| Crystal | Space group | System | Method | Remark | Result |
|---|---|---|---|---|---|
| hydroxylated alpha-Al$_{2}$O$_{3}$ (0001) carrying 15.3 × 10¹⁴ bridging OH/cm² | - | loss peak (mostly the antisymmetric C-H stretch of CH3 bonded to Si) in the infrared difference spectrum (after less before, reacting groups only, field normal to the surface, 20 cm-1 line width) of the step O-SiMe3* + TiCl4 → O-TiCl3* + SiMe3Cl (earlier: SiMe3(NMe2) binds at O-H and loses NMe2 as HNMe2), supercell cross-section 1.4 nm² | r²SCAN+rVV10 | such values missed their lab check in r2SCAN+rVV10; the product may have lower forms | harmonic normal-mode frequency 3081 cm⁻¹ |
| Mo(110), with half a layer of O in threefold hollows (2×1) | - | band of the bend of NH bonded to two Mo and N (the lower in wavenumber of 2 such; one mode per cell) at the reacting site after the step N2H4 → NHNH2* + H* (N2H4 dissociates at a bond to H), 1.1 nm² cell | GGA-PBEsol | such values missed their lab check in r2SCAN+rVV10; the product may have lower forms | harmonic normal-mode frequency 726 cm⁻¹ |
| β-Si$_{3}$N$_{4}$(0001) with NH$_{2}$ and NH coverages of 6.0 and 6.0 nm⁻² | - | band of the C-C stretch of CH3 bonded to C (mixed with the N-C stretch of CH3 bonded to N; the higher in wavenumber of 2 such; 2 modes per cell) at the reacting site before the step N-Hf(NH2)(NEtMe)2* + NH3 → N-Hf(NH2)2(NEtMe)* + HNEtMe (earlier: Hf(NEtMe)4 binds at N-H and loses NEtMe as HNEtMe, then NH3 replaces the grafted group's NEtMe with NH2, releasing HNEtMe), supercell cross-section 1.5 nm² | GGA-PBEsol | such values missed their lab check in r2SCAN+rVV10 | ω$_{harm}$ (intensity-weighted mean) 1037 cm⁻¹ |
| 3C-SiC | F-43m, cubic | hydrogen at an interstitial site neighboring oxygen substituting for carbon, 3C polytype, charge +1, C2v symmetry, local vibrational mode: the 3rd highest of 3 | r²SCAN | may lie within the host's longitudinal optical band | mode frequency (harmonic) 1020 cm⁻¹; harmonic vibrational frequency (90-site supercell, single k-point) 1018 cm⁻¹ |
| (101) surface of α-cristobalite SiO$_{2}$ with 4.9 Q³ silanols/nm² | - | band of the rock of CH3 bonded to N (the 4th highest in wavenumber of 4 such; 3 modes per cell) at the reacting site after the step Hf-O-H* + SiH(NMe2)3 → Hf-O-SiH(NMe2)2* + HNMe2 (earlier: HfCl4 binds at O-H and loses Cl as HCl, then H2O replaces the grafted group's Cl with OH, releasing HCl (three times)), supercell cross-section 1.6 nm² | r²SCAN+rVV10 | such values missed their lab check in r2SCAN+rVV10; the product may have lower forms | ω$_{harm}$ (intensity-weighted mean) 1099 cm⁻¹; ν̃_harm with H replaced by ²H 847 cm⁻¹ |
| Si(100)-(2×1) with coadsorbed NH$_{2}$ and H (one pair per dimer, all NH$_{2}$ along one edge of the dimer row) | - | band of the rock of CH3 bonded to N (mixed with the rock of CH3 bonded to C; rock of CH2 bonded to C and N; the higher in wavenumber of 2 such; 3 modes per cell) at the reacting site after the step N-H* + Hf(NEtMe)4 → N-Hf(NEtMe)3* + HNEtMe, supercell cross-section 1.2 nm² | GGA-PBEsol | the product may have lower forms | ω$_{harm}$ (intensity-weighted mean) 1176 cm⁻¹ |
| clean Ru(0001) surface | - | band of the bend of SiH bonded to three Ru (the lower in wavenumber of 2 such; one mode per cell) at the reacting site after the step SiH3(NiPr2) → SiH3* + NiPr2*, supercell cross-section 1.0 nm² | r²SCAN+rVV10 | such values missed their lab check in r2SCAN+rVV10; the product may have lower forms | harmonic normal-mode frequency 565 cm⁻¹ |
| fluorinated hexagonal La2O3(0001), with 15.0 F per nm² | - | band of the symmetric La-F stretch of F bonded to two La (mixed with the antisymmetric La-F stretch of F bonded to four La; antisymmetric La-F stretch of F bonded to three La; one mode per cell), supercell cross-section 1.2 nm² | r²SCAN+rVV10 | such values missed their lab check in r2SCAN+rVV10; one of several forms of this termination; less sure, as it couples to atoms that were held | harmonic normal-mode frequency 342 cm⁻¹ |
| bixbyite In$_{2}$O$_{3}$ | - | fluorine at an interstitial site, charge -1, C3 symmetry, local vibrational mode: the highest of 2, mostly of atoms other than the defect's F, 2-fold degenerate | r²SCAN | its lab check passed, but had no case like this; may lie within the host's longitudinal optical band | mode frequency (harmonic) 653 cm⁻¹; harmonic vibrational frequency (80-site supercell, single k-point) 671 cm⁻¹ |
| Ge(100)-(2×1) with coadsorbed OH and H (one pair per dimer, all OH along one edge of the dimer row) | - | band of the Ge-O stretch of OH bonded to Ge (3 modes per cell) at the reacting site after the step O-H* + SiMe3(NMe2) → O-SiMe3* + HNMe2, supercell cross-section 1.3 nm² | rev-vdW-DF2 | the product may have lower forms | ω$_{harm}$ (intensity-weighted mean) 613 cm⁻¹ |
| beta-Ga2O3 | C2/m | Ca on Ga's site next to Si on Ga's site, charge 0, at a 6-fold site of Ga and a 4-fold site of Ga, C1 symmetry, local vibrational mode: the 3rd highest of 4, mainly a stretch of O-Si | r²SCAN | its lab check passed, but had no case like this; may lie within the host's longitudinal optical band | mode frequency (harmonic) 853 cm⁻¹; harmonic vibrational frequency with silicon-30 substituted for the defect's silicon-28 atom 844 cm⁻¹; harmonic wavenumber after ¹⁶O → ¹⁸O isotopic substitution of one oxygen atom 1.66 Å from the defect's silicon 843 cm⁻¹ |
| clean Co(0001) surface | - | band of the Co-O stretch of O bonded to three Co and Mo (mixed with the Mo-O stretch of O bonded to three Co and Mo; one mode per cell) at the reacting site after the step MoOCl4 → MoOCl3* + Cl*, supercell cross-section 0.8 nm² | GGA-PBEsol | such values missed their lab check in r2SCAN+rVV10; the product may have lower forms | harmonic normal-mode frequency 555 cm⁻¹ |
| α-GaN | - | manganese substituting for gallium neighboring boron substituting for gallium, charge -1, C1 symmetry, local vibrational mode: the highest of 7, mainly a stretch of N-B | r²SCAN | - | mode frequency (harmonic) 812 cm⁻¹; harmonic LVM frequency for ¹⁰B instead of ¹¹B at the defect B site 834 cm⁻¹; ν̃_harm (¹⁴N → ¹⁵N at an N 1.58 Å from the defect B) 807 cm⁻¹ |
| C-type Y$_{2}$O$_{3}$ | - | interstitial oxygen neighboring hafnium substituting for yttrium, charge -2, C1 symmetry, local vibrational mode: the highest of 3, mainly a stretch of Hf-O | RPBE at r²SCAN's lattice | its lab check passed, but had no case like this | mode frequency (harmonic) 670 cm⁻¹ |
| amorphous InGaZnO$_{4}$ surface with 6.9 OH groups per nm² | - | band of the Ga-O stretch of OH bonded to Ga (mixed with the Sn-O stretch of O bonded to Ga, In and Sn; Ga-O stretch of O bonded to Ga, In and Sn; 2 modes per cell) at the reacting site after the step O-SnMe3* + H2O → O-SnMe2(OH)* + CH4 (earlier: SnMe4 binds at O-H and loses Me as CH4), supercell cross-section 1.2 nm² | GGA-PBEsol | such values missed their lab check in r2SCAN+rVV10; one small patch, and a learned potential made the glass; another conformer than in r2SCAN+rVV10; the product may have lower forms | ω$_{harm}$ (intensity-weighted mean) 635 cm⁻¹ |
| bare MgO(100) | - | band of the umbrella of CH3 bonded to Mg and Si (one mode per cell) at the reacting site after the step SiMe3(NMe2) → SiMe3* + NMe2*, supercell cross-section 1.4 nm² | HSE06-D3(BJ) | such values missed their lab check in r2SCAN+rVV10; the product may have lower forms | harmonic normal-mode frequency 1251 cm⁻¹ |